{"compound": "W-substituted InGaZnO4 (R3m, 25% of the Zn sublattice, 3.1×10²¹ cm⁻³)", "system": "crystalline, separate Ga and Zn layers, periodic dopants (q = 0, site sym. m), undoped r2SCAN cell, w/o SOC", "method": "TASK on r2SCAN geometries", "remark": "not checked against measurements; another form is close in energy, and other methods may prefer it; its carriers are neither clearly free nor bound; the valence band edge is ill-defined", "mean energy of the lowest majority-spin W d level in the conduction band (above the valence band edge) [eV]": 2.68, "bottom of the lowest majority-spin W d level in the conduction band (above the valence band edge) [eV]": 2.09, "top of the lowest majority-spin W d level in the conduction band (above the valence band edge) [eV]": 3.42, "degree of filling of the lowest majority-spin tungsten d impurity level in the conduction band [%]": 100, "share on W of the lowest majority-spin W d level in the conduction band [%]": 69}